Relaxed structures from a DFT study of the aqueous cleavage of the B-O bond of BF2-OSi(OH)3 (a cluster model of borosilicate glass) by water (helped by NH3); 3 further explicit waters

They can include metastable forms and fragments. Learned potentials proposed many of the starting structures.

The reactants' complex (1 B, 2 F, 14 H, 1 N, 8 O and 1 Si atoms, singlet), relaxed in B3LYP-D4 in a continuum of water:
27
pbc="F F F"
O -0.26 -1.173 2.128
Si -0.274 -1.525 0.528
O 0.92 -0.944 -0.333
O -0.387 -3.159 0.387
O -1.73 -0.863 -0.025
B -2.342 -0.795 -1.203
F -3.386 0.025 -1.39
F -1.995 -1.539 -2.265
O -0.026 1.019 -1.868
N -1.176 2.391 0.277
O 2.55 0.826 0.772
O 0.482 1.457 2.376
O 2.057 -2.306 -2.331
H -0.045 -0.238 2.362
H -2.133 2.043 0.398
H -1.052 -3.624 0.917
H 0.679 1.925 3.201
H 0.682 1.469 -2.352
H -1.201 3.411 0.177
H -0.603 2.132 1.112
H -0.751 1.954 -0.581
H 1.991 0.109 0.346
H 3.29 0.362 1.19
H 1.35 1.332 1.902
H 1.609 -1.819 -1.583
H 0.417 0.288 -1.349
H 1.336 -2.758 -2.793

The products' complex (1 B, 2 F, 14 H, 1 N, 8 O and 1 Si atoms, singlet), relaxed in B3LYP-D4 in a continuum of water:
27
pbc="F F F"
O -1.125 0.045 -1.852
Si 0.166 -0.948 -1.995
O 0.424 -1.258 -3.578
O 1.551 -0.216 -1.495
O -0.082 -2.337 -1.168
B -1.878 -0.846 1.668
F -1.85 -0.377 3.02
F -3.073 -1.618 1.53
O 1.782 -0.498 1.199
N 0.375 1.983 1.074
O -1.875 0.278 0.736
O 1.351 2.564 -1.544
O -0.7 -1.661 1.384
H -1.476 0.152 -0.93
H -0.325 -1.545 -4.121
H 1.766 -0.331 -0.532
H 2.488 -1.025 1.602
H 1.089 1.312 1.402
H -0.666 -2.433 1.968
H -0.517 1.451 0.961
H 0.685 2.359 0.152
H -2.688 0.797 0.816
H 2.221 2.992 -1.575
H 0.255 2.742 1.751
H 1.533 1.602 -1.642
H -0.364 -2.211 -0.225
H 0.934 -0.971 1.395

An intermediate (1 B, 2 F, 14 H, 1 N, 8 O and 1 Si atoms, singlet), relaxed in B3LYP-D4 in a continuum of water:
27
pbc="F F F"
O -0.483 -0.307 -2.302
Si -0.245 -1.619 -1.353
O -0.81 -2.854 -2.281
O 1.341 -1.925 -1.072
O -0.974 -1.474 0.08
B -2.186 -0.913 0.613
F -2.712 -1.777 1.625
F -3.199 -0.783 -0.392
O 2.309 -0.312 0.902
N 1.94 1.916 -0.77
O -1.888 0.407 1.191
O -0.872 1.935 -0.782
O 0.397 0.344 2.684
H -0.656 0.551 -1.844
H -0.605 -3.758 -2.002
H 1.753 -1.407 -0.337
H 3.145 -0.49 1.358
H 2.187 1.114 -0.142
H 0.262 -0.302 3.394
H 0.902 2.039 -0.769
H 2.258 1.713 -1.724
H -2.656 0.783 1.646
H -1.306 1.481 -0.01
H 2.397 2.772 -0.44
H -1.476 2.637 -1.067
H -0.458 0.358 2.182
H 1.634 -0.128 1.612

An intermediate (1 B, 2 F, 14 H, 1 N, 8 O and 1 Si atoms, singlet), relaxed in B3LYP-D4 in a continuum of water:
27
pbc="F F F"
O 0.178 -2.791 -0.961
Si -0.403 -2.598 0.531
O -1.941 -3.112 0.701
O 0.522 -3.448 1.567
O -0.311 -0.98 0.963
B -1.074 0.226 0.225
F -2.094 -0.475 -0.503
F -1.707 0.926 1.286
O 1.604 -0.138 2.313
N -1.117 2.981 -1.82
O -0.203 0.963 -0.544
O 1.117 -0.63 -2.125
O 1.798 2.015 0.775
H 2.567 2.005 0.185
H -2.626 -2.587 0.257
H 0.207 -3.597 2.472
H 1.333 0.109 3.211
H 1.794 0.721 1.833
H -1.367 3.737 -1.175
H -0.393 3.326 -2.459
H -0.739 2.074 -1.244
H 1.031 1.64 0.229
H 0.634 0.043 -1.533
H 0.495 -0.646 1.569
H 2.06 -0.504 -1.944
H 0.582 -1.998 -1.437
H -1.946 2.738 -2.372

An intermediate (1 B, 2 F, 14 H, 1 N, 8 O and 1 Si atoms, singlet), relaxed in B3LYP-D4 in a continuum of water:
27
pbc="F F F"
O -1.526 1.74 1.101
Si -0.015 1.613 0.489
O 0.996 0.689 1.268
O 0.412 3.175 0.228
O -0.28 0.931 -1.087
B 0.643 0.944 -2.293
F -0.025 1.586 -3.355
F 1.766 1.726 -1.925
O 0.972 -0.419 -2.583
N 2.051 -1.338 -0.123
O -2.43 -0.809 1.612
O -2.032 -0.888 -1.071
O -0.05 -1.223 2.801
H -1.968 0.901 1.369
H 1.674 -0.531 0.477
H 1.269 3.325 -0.197
H -1.649 -1.729 -1.364
H 1.456 -0.509 -3.417
H 1.748 -1.169 -1.105
H 1.672 -2.23 0.209
H 3.074 -1.372 -0.077
H -3.216 -1.071 2.115
H -1.637 -1.082 2.149
H -1.003 0.177 -1.126
H -2.257 -1.011 -0.113
H 0.374 -0.473 2.289
H -0.017 -0.953 3.73
